Crystal & Space group & System & observed & Functional & Remark & Result \\
\hline
WMnB8 & P2/m & - & - & SevenNet-l3i5 (machine-learned potential) & - & heat of formation -0.19 eV/atom \\
PdAu$_{4}$Cu$_{3}$Sn$_{4}$ & C2/m & [010] axis strained by +1.6%, remaining dimensions unchanged & - & WC & - & computed band-gap energy 0.00 eV \\
Ag$_{3}$In$_{3}$Bi$_{2}$ & Pm & under an applied pressure of 4.5 GPa & - & DFT-r2SCAN & - & largest Ag–ligand distance in the first coordination shell 3.323 Å; volume change -7.670 % \\
Al2 Ga1 In1 Sb4 & P-4m2, #115 & - & - & DFT-PBEsol & - & computed band-gap energy 0.22 eV \\
Ba$_{4}$InNbO$_{8}$ & C2/m & under an applied pressure of 12 GPa & - & DFT-r2SCAN & doubtful & CBM effective mass 2.21 m0 \\
Co$_{2}$MoVSb$_{4}$ & P-6m2 & - & - & PET-OMat-S (machine-learned potential) & without LO-TO splitting & highest-frequency Γ mode without LO–TO splitting 258 cm-1 \\
CoWP & Pnma & [100], [010] shear strain component = +4.5% & - & DFT-PBE & doubtful: the average over energy may be far from the value at the Fermi level itself, and can even change the other way & D(E) averaged from about 0.4 eV below to about 0.4 eV above E$_{F}$ 0.646 states/eV per atom \\
CaSrGe2O6 & P4/mmm & - & - & SevenNet-0 (machine-learned potential) & - & c$_{44}$ 121.5 GPa \\
half-Heusler ScNiSb & - & - & - & DFT (LDA) & - & VRH shear modulus G 78.89 GPa; Young's modulus E in the Hill approximation 197.3 GPa; c$_{11}$ 240.8 GPa; c$_{12}$ 77.09 GPa; c$_{44}$ 76.97 GPa \\
InGa$_{2}$P$_{3}$ & P3m1 & - & - & r2SCAN0 & - & computed minimum direct energy gap 2.856 eV \\
PtCoSi$_{2}$ & P2$_{1}$/m & - & - & DFT-PBE & - & volume 13.5 A^3/atom \\
tetragonal BiOCl & P4/nmm & +4.5% uniaxial strain along [110] & unstrained BiOCl (matlockite, P4/nmm): band gap 3.3 eV (indirect, approximate) & PBE+D3(BJ) & - & computed band-gap energy 2.52 eV \\
La$_{5}$YO$_{9}$ & P3m1 & - & - & MACE-MPA-0 (machine-learned potential) & - & VRH shear modulus G 28.01 GPa; Young's modulus E in the Hill approximation 77.46 GPa; c$_{11}$ 182.9 GPa; c$_{12}$ 119.8 GPa; c$_{13}$ 75.72 GPa; c$_{33}$ 124.8 GPa \\
Mn3AgN & P-4m2 & - & - & DFT-PBEsol & - & cell parameter a 3.911 Å; unit cell dimension c 3.789 Å; mass per unit volume 8.215 g/cm3; mean distance to the closest neighbouring atom 2.075 Å \\
Pb2SSe & - & sheet, +1% uniaxial strain in its plane, at right angles to a shortest lattice vector & - & DFT (LDA) & doubtful: it includes the strain energy of another functional's geometry & energy relative to the unstrained structure 3.948 meV per atom \\
ZrPtSe$_{4}$ & P2/m & - & - & r2SCAN+rVV10 & - & K$_{0}$ 35 GPa \\
beta-TaNO & P21/c & -2.4% uniaxial strain along [001] & - & DFT-r2SCAN & - & energy relative to the unstrained structure 8.463 meV per atom; applied uniaxial stress (σ > 0 for tension) -10.13 GPa \\
Zn$_{2}$STe & P-4m2 & (001)-plane biaxial strain: -3% & - & PET-OMAD-S (machine-learned potential) & - & energy relative to the unstrained structure 11.31 meV per atom; avg. in-plane stress (+ = tension) -2.606 GPa \\
SnSi3 & P3m1 & -0.8% uniaxial strain along [11-20] & - & DFT-PBEsol & doubtful: it includes the strain energy of another functional's geometry & energy relative to the unstrained structure 1.115 meV per atom \\
KAgF$_{2}$ & P-3m1 & - & - & HSE06@PBE & - & computed minimum direct energy gap 3.865 eV \\
rutile HfO2 & P42/mnm & +3.6% uniaxial strain along [100] & unstrained HfO2 (phase not stated): smallest direct gap 5.9 eV & GW (G0W0 from PBE) & - & computed minimum direct energy gap 5.563 eV \\
Hf$_{5}$ZrN$_{6}$ & P-6m2 & (0001)-plane biaxial strain: -2% & - & DFT-r2SCAN & - & cell parameter a 3.079 Å; unit cell dimension c 16.43 Å; mass per unit volume 13.14 g/cm3; mean distance to the closest neighbouring atom 2.238 Å; minimum first-shell distance around N 2.229 Å; largest N–ligand distance in the first coordination shell 2.271 Å \\
Al$_{3}$AsSb$_{2}$ & P3m1 & [0001], [1-100] shear strain component = +3% & - & DFT-PBEsol & - & energy relative to the unstrained structure 2.140 meV per atom; stress in shear 0.849 GPa \\
Ru$_{2}$CoNi & P3m1 & at the lattice parameters of Ru$_{2}$IrNi & - & DFT-PBE & - & direction-averaged resistivity scaling figure of merit (ρ$_{0λ}$) 6.515 10⁻¹⁶ Ω m²; ab-plane ρ × λ 6.363 10⁻¹⁶ Ω m²; ρλ along the c-axis 6.842 10⁻¹⁶ Ω m² \\